DFT results

DFT-r2SCAN run on amorphous indium gallium oxide with an atomic In:Ga ratio of 1:5, O atom (bonded to 1 In and 2 Ga; 3.40 Å from the defect) at an O vacancy (charge 0; the missing O was bonded to 3 Ga; nearest metals Ga at 1.4 Å, Ga at 1.7 Å, Ga at 2.1 Å, Ga at 3.1 Å and Ga at 3.6 Å) (remark: not checked against measurements; a learned potential made the glass; with the core hole its sign may differ) finished: O 1s binding energy shift without final-state effects, relative to the O average in the defect-free film = -0.14 eV, initial-state O 1s core-level shift (CLS) from the same atom's binding energy in the pristine structure = -0.21 eV
PBE0-D3(BJ) on r2SCAN+rVV10 geometries run on amorphous phase of SnO2, reaction Sn-O + HCl → Sn-Cl + H-O of one molecule with one Sn-O bond, at one 2.05 Å bond picked for a low transition state, with the attacked Sn bonded to 5 O, and the leaving O to 3 Sn at angles of 106° and 126° to the bond (remark: a learned potential made the glass; the molecule falls apart with no barrier; the attacked bond doesn't fully break) finished: theoretical product-state energy gap of the cell at the Gamma point = 3.08 eV
DFT-HSE06 run on rutile germanium dioxide in P42/mnm, rhodium substituting for germanium (RhGe), in its lowest form at each charge (remark: the supercell may bias an open shell's anisotropy; not checked against measurements) finished: formation energy change ΔE_form of the defect in charge state 0 for a -1.5% hydrostatic change in cell volume = 74 meV, formation energy change ΔE_form of the defect in charge state 0 for a +1.5% hydrostatic change in cell volume = -68 meV, formation enthalpy change of the defect in charge state 0 with -2% equibiaxial strain in the (001) plane = 49 meV, formation enthalpy change of the defect in charge state 0 with +2% equibiaxial strain in the (001) plane = 2 meV, formation energy change ΔE_form of the defect in charge state 0 (uniaxial stress ∥ [100], -1% strain) = 2 meV, formation energy change ΔE_form of the defect in charge state 0 (uniaxial stress ∥ [100], +1% strain) = -4 meV
DFT-r2SCAN run on amorphous indium gallium zinc oxide with an atomic ratio of In:Ga:Zn = 1:1:4, Zn atom (bonded to 3 O and 1 H; to 4 O without the defect; 1.66 Å from the defect) at an O vacancy holding one H (charge +1; as H on metal; the missing O was bonded to 1 In and 2 Zn; nearest metals Zn at 1.7 Å, Zn at 1.7 Å, Zn at 2.8 Å, In at 3.0 Å and In at 3.3 Å) (remark: not checked against measurements; a learned potential made the glass; includes a lasting rearrangement of the glass; without the cell's charged background, about 0.2 eV higher per unit of positive charge; with the core hole its sign may differ) finished: Zn 1s binding energy shift without final-state effects, relative to the Zn average in the defect-free film = 0.48 eV, initial-state Zn 1s core-level shift (CLS) from the same atom's binding energy in the pristine structure = 0.59 eV